DFT results

Q: What does Boltzmann equation in r2SCAN give for ordered CaZr0.5Ti0.5GeO5 in P-1?
A: The coherence fraction κC/(κP + κC) at room temperature from r2SCAN BTE calculations is 19.19 %, the lattice thermal conductivity anisotropy ratio κ_max/κ_min at room temperature (BTE, r2SCAN) is 1.51, the lowest directional κL at room temperature (r2SCAN) is 2.48 W/mK, the average phonon broadening relative to mode frequency at room temperature from the BTE with the r2SCAN functional is 3.19 % and the average lattice thermal conductivity at room temperature from the Boltzmann transport equation with r2SCAN is 3.20 W/mK.

Task: estimate the r2SCAN+rVV10 result for Hg3BeS4 in I-42m.
Answer: heat of formation -0.44 eV/atom

Task: estimate the r2SCAN+rVV10 result for HfS3 in P21/m.
Answer: r2SCAN-BTE phonon thermal conductivity at room temperature, maximised over all directions 24.41 W/mK

Q: What does HSE06 hybrid DFT give for Ba2Bi2O5 in P21/c?
A: The V/N is 19.1 Å³/atom.

Task: estimate the r2SCAN meta-GGA result for lead diselenide in Fd-3m.
Answer: mass density 6.78 g cm⁻³, formation energy with respect to competing phases 344 meV atom⁻¹ and cohesive energy 2.73 eV/atom

Q: What does r2SCAN meta-GGA give for the (010) surface of Mg3ZnSe4 in Pmn21?
A: The E_vac − E_VBM is 6.41 eV.

Task: estimate the r2SCAN meta-GGA result for Ti4C3 in C2/m.
Answer: V/N 11.5 Å³/atom

Q: What does HSE06 hybrid DFT give for CaScO(BO3) in Pnma?
A: The κL along the highest-κL direction (HSE06, 300 K) is 4.17 W/mK.

Q: What does G₀W₀@r2SCAN give for ScAg2Al in Fm-3m?
A: The G0W0 quasiparticle lifetime of electrons 2 eV above the Fermi level is 7.6 fs, the electron IMFP at 2 eV (G0W0) is 1.88 nm, the electron IMFP at 5 eV (G0W0) is 0.6 nm, the G0W0 quasiparticle lifetime of holes 2 eV below the Fermi level is 5.2 fs and the inelastic mean free path (IMFP) of 2 eV holes from G₀W₀ is 4.9 nm.

Q: What does r2SCAN meta-GGA give for aluminum(311)?
A: The workfunction is 4.26 eV.
When Al (Fm-3m) is measured, the work function is 4.28 eV (clean metal electrode).

Q: What does G₀W₀@r2SCAN give for MgPd2 in Pnma?
A: The G0W0 quasiparticle lifetime of electrons 2 eV above the Fermi level is 9.6 fs, the electron IMFP at 2 eV (G0W0) is 8.7 nm, the electron IMFP at 5 eV (G0W0) is 1.7 nm, the G0W0 quasiparticle lifetime of holes 2 eV below the Fermi level is 4.7 fs and the inelastic mean free path (IMFP) of 2 eV holes from G₀W₀ is 0.8 nm.

Task: estimate the r2SCAN meta-GGA result for LiScSeS in R3m.
Answer: compression modulus 54 GPa

Task: estimate the r2SCAN+rVV10 result for ordered Mg0.8Cd0.2Se in I-4.
Answer: V/N 26.5 Å³/atom

Q: What does strained cells' stresses (r2SCAN) give for ordered Mg0.75Zn0.25O in Pmn21?
A: The longitudinal elastic constant supplied to AMSET is 194 GPa.

Q: What does G₀W₀@HSE06 give for antimony telluride in R-3m (start: HSE06)?
A: The lowest direct QP gap from one-shot GW starting from HSE06 is 0.26 eV and the minimum direct gap minus fundamental gap (G0W0 on HSE06) is 0.00 eV.

Q: What does r2SCAN+U give for Lu3CuO6(1-10) in P-1?
A: The surface energy is 1.02 J m-2.

Task: estimate the Meep, on r2SCAN+rVV10 result for PmHg2Te in Cmcm.
Answer: wire-grid extinction ratio (ER) at λ = 193 nm 13.2 dB and transmission of the wire grid at 193 nm 26 %

Q: What does r2SCAN meta-GGA give for half-Heusler TiNiSb?
A: The heat of formation is -0.56 eV/atom.

Task: estimate the r2SCAN+rVV10 with independent particles and HSE06's gap, where absorption reaches 1 per μm result for Cu4TiSe4 in I-42m (remark: by direct transitions alone, 0.38 eV above the indirect gap).
Answer: photon energy at which the absorption coefficient reaches 1 μm⁻¹ 2.47 eV

Task: estimate the Boltzmann equation in r2SCAN result for Cu2MgIn2S5 in C2221 (temperature: 300).
Answer: directionally averaged lattice contribution to the thermal conductivity at room temperature (DFT, r2SCAN) 5.9 W/mK, lattice thermal conductivity along the least conductive direction at room temperature (BTE, r2SCAN) 5.27 W/mK, lattice thermal conductivity anisotropy ratio κ_max/κ_min at room temperature (BTE, r2SCAN) 1.20, average phonon broadening relative to mode frequency at room temperature from the BTE with the r2SCAN functional 2.25 % and coherence fraction κC/(κP + κC) at room temperature from r2SCAN BTE calculations 3.59 %

Task: estimate the r2SCAN meta-GGA result for ZnAlSbTe in Pmn21.
Answer: shear elastic modulus 28 GPa and modulus of elasticity 72 GPa

Task: estimate the derived from AMSET without the carriers' screening of phonons (r2SCAN's bands fitted to HSE06's, with spin-orbit coupling), and from the phonons' Boltzmann equation (r2SCAN) result for AgZn2AlTe4 in I-42m.
Answer: p-type zT_max at 600 K with κ_lat extrapolated from 300 K 0.338

Q: What does r2SCAN meta-GGA give for the (100) surface of NiAuIn4 in P4/mmm (no spin)?
A: The surface energy is 0.88 J m-2.

Q: What does a symmetry test for piezoelectricity give for TlCr(SO4)2 in C2/m?
A: The largest squared coupling factor of the longitudinal thickness mode is 0.0 %, the d33,max is 0.0 pC/N, the magnitude of the longitudinal piezoelectric coefficient d33 along c is 0.0 pC/N, the highest longitudinal piezoelectric stress constant is 0.00 C/m2, the maximum effective transverse piezoelectric coefficient e31,f is 0.00 C/m2 and the g33,max is 0.0 mV m/N.